DFT results

We ran r2SCAN meta-GGA on a Sb_Si center in pyrite-type SiN2 (1 in 8) and found that its total spin magnetic moment of the cell is 0.999 μB and its largest local magnetic moment (spin contribution) is 0.238 μB. When a Co_Fe center (site 1 of 2) in α-MoFeO4 (space group C2/m) (1 in 4) is calculated with r2SCAN meta-GGA, the total spin magnetic moment of the cell is 15 μB and the largest local magnetic moment (spin contribution) is 3.724 μB. We ran MS-PBEl on Cr substituting for Ge in CaB2GeO6 (space group R-3) (1 in 4) and found that its total spin magnetic moment of the cell is 2 μB and its largest local magnetic moment (spin contribution) is 1.941 μB. When a Zr_Ti center in CuNiWTi (space group P4mm) (25% Zr) is calculated with vdW-DF-cx (remark: doubtful), the total spin magnetic moment of the cell is 0.001 μB and the largest local magnetic moment (spin contribution) is 0.000 μB.